DFT results

the Y-Ag compound YAg2 (I4/mmm, No. 139) was studied in r²SCAN+D4, where its a-axis lattice constant equals 3.698 angstrom and its c-axis length equals 9.199 angstrom. When YAg2 (I4/mmm) is measured, a = 3.701, c = 9.201 Å (MoSi2 type).